- AlBr2I [P-1]: DD-PBE0 calculated smallest direct gap 5.955 eV
- GaAlN2 [R3m], at 6 GPa: GW (G0W0 from r²SCAN) calculated smallest direct gap 4.617 eV
- Sr3BPO3 [P6_3/mmc]: HSE06 calculated smallest direct gap 3.178 eV
- Rb2PdH6 [Fm-3m], -1.6% uniaxial strain along [110]: HSE06 calculated smallest direct gap 4.460 eV